DFT results

polar orthorhombic (Pca21) HfO2 with Sc on 6.25% of the cation sites, compensating vacancies on 1.56% of the O sites and uncompensated vacancies on 3.12% of the O sites, stress-free, one quasi-random Hf30Sc2O61 cell / DFT-LDA (remark: not checked against measurements) / Hill-averaged bulk modulus: 224 GPa / G$_H$: 108 GPa
HfO$_2$ (polar orthorhombic, No. 29) doped with Nb on 12.5% of cation sites and N on 6.25% of anion sites, 0 GPa, Hf$_{28}$Nb$_4$O$_{60}$N$_4$ quasirandom supercell, single configuration / r2SCAN+rVV10 (remark: not checked against measurements) / Hill-averaged bulk modulus: 229 GPa / G$_H$: 120 GPa
polar orthorhombic (Pca21) Hf$_{0.5}$Zr$_{0.5}$O$_2$ with Lu on 18.8% of the cation sites and compensating vacancies on 4.69% of the O sites, 0 GPa, Hf$_{13}$Zr$_{13}$Lu$_6$O$_{61}$ quasirandom supercell, single configuration / HSE06 hybrid DFT (remark: not checked against measurements; the polar phase is strongly distorted) / Hill-averaged bulk modulus: 206 GPa / G$_H$: 90 GPa
25% Zr-substituted polar orthorhombic HfO$_2$ (Pca21) with layer-by-layer dopant filling of adjacent cation planes normal to b, σ = 0, Hf$_{24}$Zr$_8$O$_{64}$ supercell / HSE06 hybrid DFT (remark: not checked against measurements) / Hill-averaged bulk modulus: 219 GPa / G$_H$: 117 GPa
polar orthorhombic HfO$_2$ (space group Pca2_1) with 3.12% of the cations replaced by Si and 3.12% by Ti, 0 GPa, Hf$_{30}$SiTiO$_{64}$ quasirandom supercell, single configuration / r2SCAN+rVV10 (remark: not checked against measurements) / Hill-averaged bulk modulus: 190 GPa / G$_H$: 105 GPa
Sc-doped polar orthorhombic (Pca2_1) HfO$_2$ with Sc on 6.25% of cation sites, compensating vacancies on 1.56% and uncompensated vacancies on 1.56% of the O sites, 0 GPa, Hf$_{30}$Sc$_2$O$_{62}$ quasirandom supercell, single configuration / r2SCAN meta-GGA (remark: not checked against measurements) / Hill-averaged bulk modulus: 215 GPa / G$_H$: 109 GPa
ferroelectric Pca21-phase Hf$_{0.75}$Zr$_{0.25}$O$_2$ with uncompensated V_O (3.12% of O sites), 0 GPa, Hf$_{24}$Zr$_8$O$_{62}$ quasirandom supercell, single configuration / DFT-LDA (remark: not checked against measurements) / Hill-averaged bulk modulus: 224 GPa / G$_H$: 113 GPa
Bi-doped tetragonal (P42/nmc) Hf$_{0.5}$Zr$_{0.5}$O$_2$ with Bi on 18.8% of cation sites and compensating vacancies on 4.69% of O sites, 0 GPa, Hf$_{13}$Zr$_{13}$Bi$_6$O$_{61}$ quasirandom supercell, single configuration / r2SCAN+rVV10 (remark: not checked against measurements; the tetragonal cell is distorted, and is tetragonal only on average) / Hill-averaged bulk modulus: 159 GPa / G$_H$: 71 GPa
P21/c HfO$_2$ with 3.12% of the cations replaced by Gd and 3.12% by Ta, 0 GPa, Hf$_{30}$GdTaO$_{64}$ quasirandom supercell, single configuration / r2SCAN+rVV10 (remark: not checked against measurements) / Hill-averaged bulk modulus: 184 GPa / G$_H$: 103 GPa
polar orthorhombic (Pca21) ZrO2 with Gd on 12.5% of the cation sites, Si on 6.25% of the cation sites and compensating vacancies on 3.12% of the O sites, stress-free, one quasi-random Zr26Gd4Si2O62 cell / r2SCAN+rVV10 (remark: not checked against measurements; the polar phase is strongly distorted) / Hill-averaged bulk modulus: 185 GPa / G$_H$: 79 GPa
monoclinic (P21/c) Hf$_{0.5}$Zr$_{0.5}$O$_2$ where Y and Ga occupy 6.25% and 6.25% of the cation sites and compensating vacancies occupy 3.12% of the O sites, 0 GPa, Hf$_{14}$Zr$_{14}$Y$_2$Ga$_2$O$_{62}$ quasirandom supercell, single configuration / r2SCAN+rVV10 (remark: not checked against measurements) / Hill-averaged bulk modulus: 182 GPa / G$_H$: 82 GPa
charge-compensated Gd/Sc co-doped polar orthorhombic HfO$_2$ (Pca2_1) with Gd on 6.25% and Sc on 6.25% of cation sites and vacancies on 3.12% of O sites, 0 GPa, Hf$_{28}$Gd$_2$Sc$_2$O$_{62}$ quasirandom supercell, single configuration / r2SCAN meta-GGA (remark: not checked against measurements) / Hill-averaged bulk modulus: 210 GPa / G$_H$: 100 GPa
polar orthorhombic (Pca21) Hf$_{0.5}$Zr$_{0.5}$O$_2$ with Zn on 3.12% of the cation sites and compensating vacancies on 1.56% of the O sites, 0 GPa, Zr$_{16}$Hf$_{15}$ZnO$_{63}$ quasirandom supercell, single configuration / DFT (PBEsol) (remark: not checked against measurements) / Hill-averaged bulk modulus: 204 GPa / G$_H$: 100 GPa
tetragonal (P42/nmc) Hf$_{0.5}$Zr$_{0.5}$O$_2$ doped with Ge on 6.25% of the cation sites, plus uncompensated vacancies on 1.56% of the O sites, 0 GPa, Hf$_{15}$Zr$_{15}$Ge$_2$O$_{63}$ quasirandom supercell, single configuration / r2SCAN+rVV10 (remark: not checked against measurements; the tetragonal cell is distorted, and is tetragonal only on average) / Hill-averaged bulk modulus: 140 GPa / G$_H$: 35 GPa
polar orthorhombic (Pca21) Hf$_{0.5}$Zr$_{0.5}$O$_2$ with Be on 6.25% of the cation sites and compensating vacancies on 3.12% of the O sites, 0 GPa, Hf$_{15}$Zr$_{15}$Be$_2$O$_{62}$ quasirandom supercell, single configuration / DFT (PBEsol) (remark: not checked against measurements) / Hill-averaged bulk modulus: 198 GPa / G$_H$: 88 GPa
niobium and nitrogen co-doped monoclinic ZrO$_2$ (P21/c) with cation-site and anion-site dopant fractions of 12.5% and 6.25% respectively, 0 GPa, Zr$_{28}$Nb$_4$O$_{60}$N$_4$ quasirandom supercell, single configuration / r2SCAN+rVV10 (remark: not checked against measurements) / Hill-averaged bulk modulus: 190 GPa / G$_H$: 94 GPa
polar orthorhombic Hf$_{0.5}$Zr$_{0.5}$O$_2$ with Ti substituting for 12.5% of the cations, 0 GPa, Hf$_{14}$Zr$_{14}$Ti$_4$O$_{64}$ quasirandom supercell, single configuration / r2SCAN+rVV10 (remark: not checked against measurements; uncertain, as one strain is very soft) / Hill-averaged bulk modulus: 175 GPa / G$_H$: 106 GPa
polar orthorhombic ZrO$_2$ (space group Pca2_1) with 12.5% of the cations replaced by Y and 6.25% by W, 0 GPa, Zr$_{26}$Y$_4$W$_2$O$_{64}$ quasirandom supercell, single configuration / r2SCAN meta-GGA (remark: not checked against measurements) / Hill-averaged bulk modulus: 175 GPa / G$_H$: 91 GPa
polar orthorhombic (Pca21) HfO$_2$ with Ni on 6.25% of the cation sites and compensating vacancies on 3.12% of the O sites, 0 GPa, Hf$_{30}$Ni$_2$O$_{62}$ quasirandom supercell, single configuration / HSE06 hybrid DFT (remark: not checked against measurements) / Hill-averaged bulk modulus: 209 GPa / G$_H$: 103 GPa
charge-compensated Y/Si co-doped polar orthorhombic ZrO$_2$ (Pca2_1) with Y on 6.25% and Si on 3.12% of cation sites and vacancies on 1.56% of O sites, 0 GPa, Zr$_{29}$Y$_2$SiO$_{63}$ quasirandom supercell, single configuration / r2SCAN meta-GGA (remark: not checked against measurements) / Hill-averaged bulk modulus: 192 GPa / G$_H$: 88 GPa
O-deficient, Sr-doped monoclinic Hf$_{0.25}$Zr$_{0.75}$O$_2$ (P21/c), 3.12% of cation sites holding Sr and 1.56% of O sites empty for charge neutrality, 0 GPa, Zr$_{24}$Hf$_7$SrO$_{63}$ quasirandom supercell, single configuration / r2SCAN+rVV10 (remark: not checked against measurements) / Hill-averaged bulk modulus: 168 GPa / G$_H$: 90 GPa
polar orthorhombic HfO$_2$ with Te substituting for 6.25% of the cations, 0 GPa, Hf$_{30}$Te$_2$O$_{64}$ quasirandom supercell, single configuration / r2SCAN+rVV10 (remark: not checked against measurements) / Hill-averaged bulk modulus: 219 GPa / G$_H$: 115 GPa
polar orthorhombic HfO$_2$ (space group Pca2_1) with 6.25% of the cations replaced by La and 6.25% by Nb, 0 GPa, Hf$_{28}$La$_2$Nb$_2$O$_{64}$ quasirandom supercell, single configuration / DFT-LDA (remark: not checked against measurements) / Hill-averaged bulk modulus: 226 GPa / G$_H$: 110 GPa
charge-compensated Al/Si co-doped polar orthorhombic Hf$_{0.5}$Zr$_{0.5}$O$_2$ (Pca2_1) with Al on 6.25% and Si on 3.12% of cation sites and vacancies on 1.56% of O sites, 0 GPa, Zr$_{15}$Hf$_{14}$Al$_2$SiO$_{63}$ quasirandom supercell, single configuration / DFT-LDA (remark: not checked against measurements; uncertain, as one strain is very soft) / Hill-averaged bulk modulus: 215 GPa / G$_H$: 81 GPa